Calculated properties

| formula | symmetry | system | theory | remark | result |
|---|---|---|---|---|---|
| Ru-Pt compound RuPt | R-3m | (11-20) facet, 4.1 Å slab | MS-PBEl | - | average DOS within approximately ±0.2 eV of the Fermi level 1.827 states/eV per atom |
| MgZrSb2 (magnesium zirconium antimonide) | P-3m1 | (10-10) facet, 7.1 Å slab | LDA | - | average DOS within approximately ±0.2 eV of the Fermi level 0.394 states/eV per atom |
| Sc-Ru-Ga compound Sc3Ru2Ga | P4/mmm | (101) facet, 12.2 Å slab | N12 | - | average DOS within approximately ±0.2 eV of the Fermi level 0.631 states/eV per atom |
| Y2Ag2Sn | P4/mbm | (100) surface, 7.6 Å film | HSE06 | doubtful | average DOS within approximately ±0.2 eV of the Fermi level 0.695 states/eV per atom |
| Ba-Ag-In compound BaAg2In2 | P4/nmm | (100) facet, 7.2 Å slab | HSE06 | - | average DOS within approximately ±0.2 eV of the Fermi level 0.589 states/eV per atom |
| Sr2NiO3Cl | P4/nmm | (100) facet, 5.7 Å slab | r2SCAN | - | average DOS within approximately ±0.2 eV of the Fermi level 0.184 states/eV per atom; spin polarization near E_F -5.63 %; maximum atom-resolved spin moment 1.123 μB |
| TaTi2Sn2Se10 (tantalum titanium tin selenide) | C2/m | nanosheet, 1 layer thick | HSE06+D3(BJ) | doubtful: the cells may differ in a second way, such as a distortion that only some of them made, so their differences needn't come from the stated change | average DOS within approximately ±0.2 eV of the Fermi level 0.246 states/eV per atom |
| Mn-Ir-Co-Al compound MnIrCoAl | F-43m | - | PBEsol | - | average DOS within approximately ±0.2 eV of the Fermi level 0.522 states/eV per atom; avg. Fermi velocity v_F 1.602 10⁵ m/s; spin polarization near E_F 91.39 %; Hill-averaged shear modulus G_H 106.5 GPa; E_Hill 277.0 GPa; single-crystal elastic constant C11 314.8 GPa |